{"compound": "CuAlH₄", "space_group": "Cmmm", "method": "LDA", "calculated band-gap energy [eV]": 0.00}
{"compound": "AlGaN2", "space_group": "P3m1", "method": "HSEsol", "calculated band-gap energy [eV]": 4.18}
{"compound": "ordered AgCoAl₀.₅Ga₀.₅O₃", "space_group": "Pmm2", "system": "(001) in-plane biaxial strain of +1.2%", "method": "PBE", "remark": "not the ground state", "calculated band-gap energy [eV]": 0.00}
{"compound": "RuNiGe4", "space_group": "R-3m", "system": "+1% uniaxial strain along [11-20]", "method": "PBE", "calculated band-gap energy [eV]": 0.00}